{"formula": "amorphous ternary oxide containing gallium and zinc in a mole ratio of 2 to 1", "case": "O atom (bonded to 2 Ga and 1 Zn at 1.86 to 2.00 Å), defect-free, quenched sample 1", "xc": "HSE06 on r2SCAN geometries", "remark": "such values missed their lab check; a learned potential made the glass", "¹⁷O NMR quadrupolar coupling parameter C_Q [MHz]": 3.33}
{"formula": "gaseous Zr(SH)⁻", "case": "singlet, rearranged, anion of: (sulfanyl)zirconium", "xc": "ωB97X-D3(BJ)", "vibrational zero-point energy [eV]": 0.146}
{"formula": "aqueous oxidation of the Si-H bond of SiH(SiH3)2-H (a cluster model of silicon) by H2O2 with F⁻", "case": "3 further explicit waters, etchant at 1 mol/L, its parts already together, multistep oxidation", "xc": "DLPNO-CCSD(T)/CBS//B3LYP-D4 plus ωB97M-V/SMD solvation", "remark": "this method missed its lab check", "overall free-energy barrier ΔG‡ (25 °C, largest climb from the reactants or any earlier minimum) [kJ/mol]": 120.1, "log₁₀(k_TST/s⁻¹) per bond (25 °C, [preassociated etchant] = 1 M)": -8.3}
{"formula": "reaction SiCH2CHCH2* → CH2CHCH2* + Si* on Si-terminated MnP-type RhSi(011) (axes b < a < c)", "xc": "RPBE//rev-vdW-DF2", "remark": "no saddle was found on the path", "E_max(proposed path) − E(adsorbed reactant) [eV]": 0.29}
{"formula": "gas-phase reaction Cd(NEt2)2 → Cd(NEt2) + NEt2", "xc": "ωB97M-V//PBE0-D3(BJ)", "remark": "not checked against measurements", "bond dissociation enthalpy at 298 K [kJ/mol]": 239.9, "reaction Gibbs energy, ΔrG, at T = 298 K and p = 1 bar [kJ/mol]": 183, "reaction Gibbs energy, ΔrG, at T = 500 K and p = 1 bar [kJ/mol]": 142, "reaction Gibbs energy, ΔrG, at T = 700 K and p = 1 bar [kJ/mol]": 101}
{"formula": "amorphous ternary oxide containing gallium and zinc in a mole ratio of 1 to 1", "case": "Zn atom (neighbours O at 1.96, 2.04 and 2.35 Å; H at 1.60 Å; nearest metal Ga at 2.64 Å; 1.6 Å from the defect) at an O vacancy holding one H (charge -1; as H on metal; the missing O was bonded to 1 Ga and 3 Zn; nearest metals Ga at 1.5 Å, Zn at 1.7 Å, Zn at 1.8 Å, Zn at 2.0 Å and Ga at 3.3 Å)", "xc": "r2SCAN", "remark": "not checked against measurements; a learned potential made the glass; metals trap two of the electrons, and in HSE06 such forms are almost never as stable as charge +1; without the cell's charged background, about 0.2 eV higher per unit of positive charge; with the core hole its sign may differ", "initial-state zinc 1s core-electron binding energy minus its mean value in the film without defects [eV]": 1.19, "Zn 1s binding energy shift in the initial-state approximation, relative to the same atom without the defect [eV]": 0.86}
{"formula": "one excess Y atom in hydrogenated a-SiCN at 39 at.% H", "case": "charge +1, Fermi level at mid-gap, mean over cells' lowest sites", "xc": "PBEsol on r2SCAN geometries", "remark": "not checked against measurements; the glass is a bond-switching model", "solution energy referenced to bulk Y [eV]": -0.81, "solution energy relative to a free Y atom [eV]": -5.42}
{"formula": "gaseous IrCl2Br2", "case": "name: dibromodichloroiridium", "xc": "r2SCAN-D4//ωB97X-D3(BJ)", "remark": "not checked against measurements; a ground state's spin is unsure", "vertical IE [eV]": 8.90, "IP_ad [eV]": 8.67, "vertical EA [eV]": 3.22, "adiabatic electron affinity [eV]": 4.28}
{"formula": "polar Pca2₁ phase of ZrO₂ with 6.25 cat.% Sc and compensating vacancies on 1.56% of O sites", "case": "(001) film at -3% biaxial strain, one quasi-random Zr30Sc2O63 cell", "xc": "r2SCAN", "remark": "not checked against measurements", "a-axis lattice parameter [angstrom]": 5.118, "b-axis length [angstrom]": 4.919, "c-axis lattice constant [angstrom]": 5.210}
{"formula": "SiMe3Cl adsorbed on Si(100)-(2×1), with one NH2 and one H on each dimer, and every NH2 on the same side of the row", "case": "coverage 0.85 per nm², intact", "xc": "ωB97M-V//r2SCAN+rVV10", "remark": "not checked against measurements", "adsorption energy E_ads (negative = exothermic) [eV]": -0.48}
{"formula": "ring-opening reaction of cyclo[C(CHC)CHCHCHCH]* to adsorbed CHCHCHC(CH)CHC over Ru(0001)", "xc": "RPBE//rev-vdW-DF2", "remark": "not checked against measurements", "reaction energy relative to isolated adsorbed species, without coadsorbate interactions [eV]": 0.43}
{"formula": "aqueous [Ir(OH)4(H2O)2]⁻", "case": "octahedral, singlet", "xc": "B3LYP-D4/C-PCM with no outer waters", "highest harmonic frequency [cm⁻¹]": 3782}
{"formula": "reaction NbI5(g) + Si2Cl6(g) + 11/2 H2(g) → NbSi2(s) + 6 HCl(g) + 5 HI(g)", "xc": "rev-vdW-DF2", "remark": "this method missed its lab check, putting depositions too far uphill", "ΔE_rxn (electronic) [eV]": 6.00, "ΔG_rxn (200 °C, each gas at 1 bar) [eV]": 3.30, "ΔG_rxn (300 °C, each gas at 1 bar) [eV]": 2.78, "ΔG_rxn (400 °C, each gas at 1 bar) [eV]": 2.26}
{"formula": "gaseous GaMe3(PH3)⁺", "case": "doublet, cation of: trimethyl(phosphine)gallium", "xc": "ωB97X-D3(BJ)", "shortest center-to-ligand Ga-C distance [angstrom]": 1.943, "longest center-to-ligand Ga–C distance [angstrom]": 2.406, "gallium–phosphorus distance [angstrom]": 2.506, "smallest C–Ga–C bond angle [degrees]": 99, "largest ∠C–Ga–C [degrees]": 143, "narrowest C–Ga–P angle [degrees]": 95}
{"formula": "hydrogenated a-SiCN containing 21 atom % H (Si₄₆N₃₂C₂₆H₂₈ supercell)", "case": "reaction Si-C + NH3 → Si-NH2 + H-C of one molecule with one Si-C bond, at one 1.92 Å bond picked for a low transition state, with the attacked Si bonded to 1 H, 1 N and 2 C, and the leaving C to 1 H and 3 Si at angles of 97°, 112° and 133° to the bond", "xc": "transition-state theory on r2SCAN+rVV10", "remark": "not checked against measurements; the glass is a bond-switching model; no tunnelling or back reaction", "common logarithm of the preexponential factor A in s⁻¹ (T = 25 °C, zero-point contribution included)": 13.2, "common logarithm of the preexponential factor A in s⁻¹ (T = 400 °C, zero-point contribution included)": 13.1, "common logarithm of the preexponential factor A in s⁻¹ (T = 900 °C, zero-point contribution included)": 13.0}
{"formula": "quartz (SiO₂)", "sg": "P3₂21", "case": "S_O-C_O pair, charge +1, C1 symmetry, local vibrational mode: the only one, in a phonon gap", "xc": "r2SCAN", "remark": "its lab check passed, but had no case like this", "harmonic vibrational frequency [cm⁻¹]": 965, "ω_harm (¹²C → ¹³C at the defect's C) [cm⁻¹]": 935}
{"formula": "the gas-phase ion-pair formation e⁻ + La(NH2) → La⁺ + NH2⁻ + e⁻", "xc": "B2GP-PLYP-D3(BJ)//ωB97X-D3(BJ)", "remark": "not checked against measurements; an atom's spin-orbit lowering may be too small", "Eth (thermochemical, 0 K) [eV]": 9.04}
{"formula": "clean Cu(111) surface", "case": "surface Cu atom (bonded to 9 Cu, and to C of the adsorbate; level with the adsorbate-free surface's top heavy atom; one of 3 alike) beside reacted W(CO)6 (split into C5O5W (on Cu) and CO (on Cu)), coverage 1.14 per nm²", "xc": "r2SCAN ΔSCF on r2SCAN+rVV10 geometries", "remark": "its lab check passed, but had no case like this; other products may be lower", "Cu 2p3/2 core-level binding energy (CLBE, Fermi-level reference, aligned to one measured peak) [eV]": 933.01, "Cu 2p3/2 chemical shift referenced to the substrate's own Cu 2p3/2 line [eV]": 0.21, "initial-state component of the Cu 2p3/2 binding energy shift with respect to the substrate line [eV]": 0.24, "core-hole screening contribution to the Cu 2p3/2 BE shift relative to the substrate signal [eV]": -0.03}
{"formula": "gas-phase HOF fragmenting into OF and atomic hydrogen", "xc": "ωB97M-V//ωB97X-D3(BJ)", "remark": "not checked against measurements", "0 K bond dissociation energy [eV]": 4.14}
{"formula": "SiH(GeH₃)F-H + H2O (aqueous Si-H cleavage, SiGe cluster model)", "case": "3 further explicit waters, in pure water, associative path", "xc": "DLPNO-CCSD(T)/CBS//B3LYP-D4 plus ωB97M-V/SMD solvation", "remark": "this method missed its lab check", "Gibbs free energy of association of the separated reactants into the reactant complex at 25 °C [kJ/mol]": 24.3, "free energy of TS1 with respect to the isolated reactants at 25 °C (Si–O formation with 2 H transfers) [kJ/mol]": 82.3, "G(adduct intermediate) − G(separated reactants) at 25 °C [kJ/mol]": 80.5, "G_rel of the second TS (Si–H bond rupture with H transfer, 25 °C, zero at the isolated reactants) [kJ/mol]": 86.8, "ΔGPC relative to isolated reactants (T = 25 °C) [kJ/mol]": -61.1}
{"formula": "amorphous multicomponent oxide with In, Ga and Zn cations in a mole ratio of 2:1:1", "case": "O atom (bonded to 1 Ga and 2 Zn; 2.37 Å from the defect) at interstitial H (charge -1; as H on metal; nearest metals In at 1.7 Å, Zn at 2.3 Å, Ga at 3.0 Å, In at 3.4 Å and In at 3.4 Å)", "xc": "HSE06 on r2SCAN geometries", "remark": "such values missed their lab check; a learned potential made the glass; usually not the lowest form at this charge", "¹⁷O NMR quadrupolar coupling parameter C_Q [MHz]": 6.49}
{"formula": "aqueous equilibrium [AsO2(OH)2]⁻ + C6H6O2 ⇌ [As(C6H4O2)(OH)4]⁻", "case": "ligand, in any protonation state: catecholate", "xc": "PBE0-D3(BJ)/SMD//B3LYP-D4 with 12 explicit outer waters", "remark": "not checked against measurements, and ωB97M-V/SMD's mean absolute error on binding constants is 1.8 log units", "log10 equilibrium constant (25 °C)": -5.3}
{"formula": "the reactant complex of the gas-phase ligand exchange CuCl + Si2H6 → CuH + SiH3SiH2Cl", "case": "singlet", "xc": "ωB97M-V//ωB97X-D3(BJ)", "remark": "not checked against measurements", "H − H(separated reactants) at 298 K [kJ/mol]": -101.1}
{"formula": "aqueous [Ti(C2H5NO2)(OH)3(H2O)2]⁺", "case": "distorted octahedral, singlet, ligand bound by 1 carboxyl O, protonated at amine N; ligand, in any protonation state: glycinate", "xc": "ωB97M-V/SMD//B3LYP-D4 with no outer waters", "orbital energy of the HOMO [eV]": -10.666, "lowest unoccupied molecular orbital (LUMO) energy (state may be diffuse) [eV]": 0.275, "continuum solvation energy [kJ/mol]": -395.9, "μ (center-of-mass origin) [D]": 16.82}
{"formula": "the reaction Al(N(CH3)2)3Cl* → Al(N(CH3)2)2Cl* + N(CH3)2* on Al/Ir-terminated IrAl(110)", "xc": "rev-vdW-DF2", "remark": "this method puts whole depositions too far uphill", "reaction energy relative to isolated adsorbed species, without coadsorbate interactions [eV]": -0.53}
{"formula": "WC", "sg": "P-6m2", "case": "free-standing 0.99 nm thick (0001) film, 7 atomic layers, both faces W-terminated, 300 K, current along [1-100]", "xc": "PBEsol + non-self-consistent spin-orbit coupling on rescaled r2SCAN geometries", "remark": "not checked against measurements", "G_ball/W [G₀/nm]": 6.77, "area-normalized ballistic conductance [×10¹⁵ S/m²]": 0.530, "ratio of ballistic conductance per cross-sectional area to that of the bulk": 1.78, "CRTA conductivity divided by the bulk value at identical τ": 1.79}
{"formula": "amorphous SiBCN with 8% H (modelled as Si28B24N54C8H10)", "case": "one H2O molecule, at one cell's lowest site, centred 2.28 Å from the nearest atom of the undisturbed glass, closest contact O to Si 2.20 Å", "xc": "rev-vdW-DF2 on r2SCAN+rVV10 geometries", "remark": "not checked against measurements; the glass is a bond-switching model; for the intact gas, which may also react with the glass", "E_sol (vs. free gas, < 0 if bound) [eV]": -0.84}
{"formula": "monoclinic HfO2", "sg": "P21/c", "case": "interstitial B, net spin 1 μB at charge -2 and 0 μB at charge -3, in a metastable form at charge -3", "xc": "HISS", "remark": "one charge is never the lowest (negative U)", "ΔQ (-2/-3) [amu^½ Å]": 2.94, "maximum displacement of any atom between the q = -2 and q = -3 geometries [angstrom]": 0.15}
{"formula": "the aqueous cleavage of the Ge-H bond of Ge(GeH3)2(SiH3)-H (a cluster model of SiGe) by F⁻", "case": "3 further explicit waters, etchant at 1 mol/L, direct path with no adduct", "xc": "ωB97M-V/C-PCM//B3LYP-D4", "remark": "this method missed its lab check; the change with temperature is unreliable; ωB97M-V's barriers for Ge and SiGe are far above those from measured etch rates", "common logarithm of the transition-state theory (TST) rate per bond per second in 1 molar etchant at 80 °C": -14.7}
{"formula": "rhombohedral BaTiO₃", "case": "Fe_Ba", "xc": "r2SCAN", "no. of unpaired electrons for defect charge +2": 4, "no. of unpaired electrons for defect charge +1": 3, "no. of unpaired electrons for defect charge 0": 4, "local magnetic moment on the Fe atom in charge state +2, within its PAW sphere [Bohr magnetons]": 3.21, "local magnetic moment on the Fe atom in charge state +1, within its PAW sphere [Bohr magnetons]": 2.75, "local magnetic moment on the Fe atom in charge state 0, within its PAW sphere [Bohr magnetons]": 3.57}
{"formula": "BAs", "sg": "F-43m", "case": "slip by 1/6[11-2] on the (111) plane, in the glide set, with 2×10²⁰ free electrons per cm³", "xc": "LDA on r2SCAN geometries", "remark": "not checked against measurements", "γus (normal relaxation only) [mJ/m²]": 2440, "GSFE at full slip (normal relaxation only) [mJ/m²]": 34.9}
{"formula": "amorphous multicomponent oxide with In, Ga and Zn cations in a mole ratio of 1:3:6", "case": "O atom (neighbours Ga at 1.83 Å (which has 3 O), Zn at 1.97 Å (4 O), Zn at 2.01 Å (4 O), Zn at 2.22 Å (4 O); 3.1 Å from the defect) at an O vacancy (charge +1; the missing O was bonded to 1 Ga and 3 Zn; nearest metals Zn at 1.8 Å, Ga at 1.8 Å, Zn at 2.4 Å, Zn at 2.7 Å and Zn at 3.3 Å)", "xc": "r2SCAN", "remark": "not checked against measurements; a learned potential made the glass; this form is never the stable one in HSE06", "contact hyperfine parameter for O-17 [MHz]": -30.5, "oxygen-17 principal hyperfine parameter A of smallest magnitude [MHz]": -18.2, "oxygen-17 principal hyperfine parameter A of intermediate magnitude [MHz]": -18.3, "largest-magnitude ¹⁷O A-tensor principal component [MHz]": -55.0}